Simulation summary

r2SCAN+rVV10 run on monoclinic stannous selenide (SnSe) [P21/m, no. 11], at 300 K finished: median mean free path Λ of thermal energy carriers = 6.7 nm, median heat-carrier speed = 1.6 km s⁻¹, median τ of heat-carrying phonons = 4.6 ps
r2SCAN meta-GGA run on double perovskite Sr2InOsO6, at 300 K finished: median mean free path Λ of thermal energy carriers = 29 nm, median heat-carrier speed = 2.8 km s⁻¹, median τ of heat-carrying phonons = 8.7 ps
r2SCAN meta-GGA run on chalcopyrite silver aluminium diselenide [I-42d, no. 122], at 300 K finished: median mean free path Λ of thermal energy carriers = 9.5 nm, median heat-carrier speed = 1.4 km s⁻¹, median τ of heat-carrying phonons = 6.1 ps
r2SCAN meta-GGA run on tetragonal PtAlO4 [I41md, no. 109], at 600 K finished: median mean free path Λ of thermal energy carriers = 53 nm, median heat-carrier speed = 3.7 km s⁻¹, median τ of heat-carrying phonons = 13 ps
r2SCAN meta-GGA run on rhombohedral NaSr3BiO6 [R-3c, no. 167], at 600 K finished: median mean free path Λ of thermal energy carriers = 14 nm, median heat-carrier speed = 2.7 km s⁻¹, median τ of heat-carrying phonons = 4.7 ps
r2SCAN+U run on SrCoP2O7 [P21/c], at 300 K finished: median mean free path Λ of thermal energy carriers = 30 nm, median heat-carrier speed = 2.8 km s⁻¹, median τ of heat-carrying phonons = 7.0 ps
r2SCAN+rVV10 run on tetragonal barium aluminum sulfide (BaAl2S4) [P4/nbm, no. 125], at 300 K finished: median mean free path Λ of thermal energy carriers = 18 nm, median heat-carrier speed = 2.8 km s⁻¹, median τ of heat-carrying phonons = 5.9 ps
r2SCAN meta-GGA run on SrCaFe2As2F2 [P4mm], at 600 K finished: median mean free path Λ of thermal energy carriers = 11 nm, median heat-carrier speed = 2.5 km s⁻¹, median τ of heat-carrying phonons = 4.1 ps